Calculated properties

r2SCAN run on aluminum (Fm-3m, cubic), uniaxial tension along [111] superimposed on a constant hydrostatic tensile stress of 2 GPa, other stress components relaxed, stress and strain relative to the hydrostatic state (remark: past the first instability in r2SCAN) finished: d_min(Al–Al) at peak stress (neighbor pairs of the unstrained lattice) = 2.75 Å, d_max(Al–Al) at peak stress over the neighbour pairs of the undeformed lattice = 3.26 Å
r2SCAN run on Σ3 (22-1)/(001)[1-10] asymmetric tilt grain boundary in CsCl-type NiAl finished: shortest Al–Al interatomic distance = 2.60 Å, nearest-neighbour Al–Ni spacing (minimum) = 2.34 Å, shortest Ni–Ni interatomic distance = 2.43 Å
r2SCAN run on Σ5 (001) twist grain boundary in L12 Al3Sc finished: shortest Al–Al interatomic distance = 2.59 Å, nearest-neighbour Al–Sc spacing (minimum) = 2.82 Å, shortest Sc–Sc interatomic distance = 3.96 Å
r2SCAN run on the Σ17 (530)[001] symmetric tilt grain boundary in CsCl-type RuAl finished: shortest Al–Al interatomic distance = 2.62 Å, nearest-neighbour Al–Ru spacing (minimum) = 2.39 Å, shortest Ru–Ru interatomic distance = 2.59 Å
r2SCAN run on the Σ29 (520)[001] symmetric tilt grain boundary in CsCl-type IrAl finished: shortest Al–Al interatomic distance = 2.58 Å, nearest-neighbour Al–Ir spacing (minimum) = 2.46 Å, shortest Ir–Ir interatomic distance = 2.58 Å